Task: estimate the r2SCAN+U fit to orders, Monte Carlo result for Mn2FeCrO6 [Ibca, No. 73] (transition: Curie).
Answer: Curie temperature by the fit to orders 163 K

Task: estimate the r²SCAN result for Na2PtBi [F-43m].
Answer: net magnetic moment 0.00 μB per atom

Q: What does r²SCAN give for TaOI2 [C2/m, No. 12]?
A: The electronic permittivity by r2SCAN is 6.30.

Q: What does r²SCAN give for Ca3B2N4 [Immm, No. 71] (spin-unpolarized)?
A: The density is 2.69 g/cm³ and the cohesive energy is 5.47 eV/atom.
When Ca3B2N4 (β, cubic, Im-3m) is measured, the density is 2.511 g/cm³ (calculated from X-ray cell).

Task: estimate the HSE result for Fr2CuIr(CN)6 [Fm-3m, No. 225].
Answer: calculated band gap 3.30 eV

Q: What does r²SCAN give for Sc2GaC [P63/mmc, No. 194]?
A: The density is 4.12 g/cm³, the energy above competing phases is 58 meV/atom and the states at Fermi level is 0.51 per eV per atom.

Task: estimate the r2SCAN+rVV10 result for CsZnFeSe3 [Ama2].
Answer: largest atomic moment 3.30 μB and magnetisation 0.00 T

Task: estimate the r²SCAN result for Mn4FeSb4 [P-6m2, No. 187].
Answer: volume 19.9 Å³ per atom

Task: estimate the HSE result for KRa2Nb3O10 [Cmc21].
Answer: net magnetic moment 0.00 μB per atom

Task: estimate the r2SCAN+rVV10 result for CsSnBr3 [C2/m].
Answer: mass that the first step gives off as Br 24.4 %

Task: estimate the r2SCAN+rVV10 result for AuI2Br [C2/m, No. 12].
Answer: density 5.82 g/cm³, energy above competing phases 74 meV/atom, cohesive energy 2.03 eV/atom and states at Fermi level 0.47 per eV per atom

Q: What does r²SCAN give for Ba2CuReO6 [Imm2, No. 44] (spin-unpolarized)?
A: The formation energy is -2.25 eV per atom.